Simulation summary

With r²SCAN, we obtain for La-substituted wurtzite Al0.67Sc0.33N (8.33% cation-site substitution) (fully relaxed Al28Sc16La4N48 supercell, one special quasi-random structure) a static permittivity perpendicular to c (at fixed strain) of 11.30 and a static permittivity along c (at fixed strain) of 15.14. With PBEsol in Quantum ESPRESSO on r2SCAN+rVV10 geometries, we obtain for a free-standing (011) film of 16 cation layers cut from monoclinic (P21/c) Hf0.5Zr0.5O2 (Hf and Zr in alternate planes, bare) (remark: not checked against measurements) a surface energy (mean of both faces) of 1.56 J/m2. With B2GP-PLYP-D3(BJ)//ωB97X-D3(BJ), we obtain for the formation of the MoF4Cl⁺/Cl⁻ ion pair in electron collisions with free MoF4Cl2 molecules (remark: not checked against measurements) a thermochemical threshold energy at 0 K of 8.06 eV. Calculations on a freestanding (101)-oriented rutile GeO2 (P42/mnm) film 6 cation layers thick (2×1 surface unit cell, area 46 Å², HCl adsorbed on both sides, 2 on each) with r2SCAN+rVV10 (remark: not checked against measurements; sensitive to the arrangement of H) yield a magnitude of the difference between its faces' vacuum levels of 0.00 eV and a change in ionisation energy from the bare film (from the bulk band edge, mean of both faces) of 0.28 eV. With scalar-relativistic r2SCAN, we obtain for the C–Al pair (neutral atoms, isolated) (spin-polarized (unrestricted), lowest state found) an expectation value of S² (1.3 Å apart) of 1.32, an expectation value of S² (1.4 Å apart) of 1.38, an expectation value of S² (1.5 Å apart) of 1.40 and an expectation value of S² (1.6 Å apart) of 3.76. With a collision-limit estimate on ωB97M-V//PBE0-D3(BJ), we obtain for the gas-phase reaction GeCl2(NCMe) → GeCl2 + MeCN (NCMe: acetonitrile) (remark: not checked against measurements) a log10 of an upper bound on the high-pressure rate constant in s⁻¹ (200 °C) of 11.5, a log10 of an upper bound on the high-pressure rate constant in s⁻¹ (300 °C) of 12.4 and a log10 of an upper bound on the high-pressure rate constant in s⁻¹ (400 °C) of 13.0. Calculations on an In atom (bonded to 5 O and 1 H; to 5 O without the defect; 1.99 Å from the defect) at an O vacancy holding one H (charge -1; as H on metal; the missing O was bonded to 2 In and 1 Ga; nearest metals In at 1.7 Å, In at 1.8 Å, In at 2.1 Å, In at 3.0 Å and In at 3.6 Å) in a-In–Ga–Zn–O with cation ratio In:Ga:Zn = 4:1:1 with r²SCAN (remark: not checked against measurements; a learned potential made the glass; it may ionize in a larger cell; metals trap two of the electrons, and in HSE06 such forms are almost never as stable as charge +1; without the cell's charged background, about 0.2 eV higher per unit of positive charge; with the core hole its sign may differ) yield an initial-state In 1s binding-energy shift (relative to its element's mean in the defect-free film) of -0.12 eV and an initial-state In 1s binding-energy shift (relative to the same atom without the defect) of 0.05 eV. Calculations on the gas-phase reaction InH2(tBu) → InH3 + Me2C=CH2 with PBE0-D3(BJ) yield a magnitude of the transition state's imaginary frequency of 989 cm-1, a C-H distance in the transition state (breaking bond) of 1.639 Å, a In-C distance in the transition state (breaking bond) of 2.383 Å and a In-H distance in the transition state (forming bond) of 1.863 Å. With r2SCAN+rVV10 with HSE06 band edges, we obtain for interstitial Al in 2H-WS2 (P63/mmc) (remark: a lower state may be missing) a transition level above valence band (+2/+1) of 0.41 eV and a transition level below conduction band (+2/+1) of 1.17 eV. Calculations on a substitutional W atom in the top layer of Ti(0001) with rev-vdW-DF2 (remark: magnetic, but relaxed without spin) yield a height of W above the clean surface's top atoms of -0.44 Å, a displacement of W from the lattice site of 0.44 Å, a distance from W to the nearest Ti of 2.56 Å, a Bader charge of W of -1.88 e and a largest displacement of a host atom of 0.16 Å. Calculations on a 2-atom Co cluster on Ru(0001) (lowest flat-lying form) with r2SCAN+rVV10 yield a shortest Co-Co distance within the cluster of 2.56 Å, a shortest distance to a surface Ru atom of 2.42 Å, a net Bader charge on the cluster of 0.35 e, a net Hirshfeld spin moment on the cluster of 4.4 μB and an adhesion energy against the free cluster frozen in this shape (positive if bound) of 6.57 eV. Calculations on the gas-phase reaction e + SbOF → SbO + F⁺ + 2e with r2SCAN-D4//ωB97X-D3(BJ) (remark: not checked against measurements) yield a thermochemical threshold energy at 0 K of 22.22 eV.